Computed values

[HSE06 + SOC] WTeO6 (No. 148), p-type conduction: Seebeck coefficient S at T = 900 K and doping concentration 1e+18 cm⁻³ = 848 μV K⁻¹, Seebeck coefficient S at T = 900 K and doping concentration 1e+19 cm⁻³ = 650 μV K⁻¹, Seebeck coefficient S at T = 900 K and doping concentration 1e+20 cm⁻³ = 452 μV K⁻¹, Seebeck coefficient S at T = 900 K and doping concentration 1e+21 cm⁻³ = 256 μV K⁻¹
[HSE06 + SOC] ordered CdTe0.5S0.5 (No. 160), p-type conduction: highest power factor normalised by the relaxation time at 300 K = 4.9 ×10¹⁰ W/(m K² s), highest power factor normalised by the relaxation time at 600 K = 11 ×10¹⁰ W/(m K² s), highest power factor normalised by the relaxation time at 900 K = 17 ×10¹⁰ W/(m K² s)
[r2SCAN] bodieite (Bi2(SO4)(TeO3)2): Fröhlich coupling constant α for electrons = 4.87, polaron binding energy E_pol (electron) = 223 meV, Fröhlich coupling constant α for holes = 5.53, mean LO phonon frequency ω_LO = 43 meV
[r²SCAN + SOC] sulfoapatite Ba10(PO4)6S, p-type conduction (remark: The holes are so heavy that they may hop rather than move in bands, which the calculation assumes): Seebeck coefficient S at T = 300 K and doping concentration 1e+18 cm⁻³ = 722 μV K⁻¹, Seebeck coefficient S at T = 300 K and doping concentration 1e+19 cm⁻³ = 523 μV K⁻¹, Seebeck coefficient S at T = 300 K and doping concentration 1e+20 cm⁻³ = 325 μV K⁻¹, Seebeck coefficient S at T = 300 K and doping concentration 1e+21 cm⁻³ = 119 μV K⁻¹